Relaxed structures from a DFT study of rutile TiO2; (110) film strained 25% of the way to the lattice of RuO2

They can include metastable forms, forms that only their symmetry keeps from distorting, and reference structures, such as a clean host or a free molecule. Many lattices were held, and may come from another functional. Learned potentials proposed many of the starting structures, and made any amorphous part.

A crystal, started in the rutile structure (TiO2), relaxed in LDA while clamped as a (110) film:
{"group": "Cmmm", "cell": {"a": 6.394, "b": 6.408, "c": 2.959}, "sites": [["O", "4g", 0.1957, 0.5, 0], ["O", "4j", 0, 0.1958, 0.5], ["Ti", "2a", 0, 0, 0], ["Ti", "2c", 0, 0.5, 0.5]]}
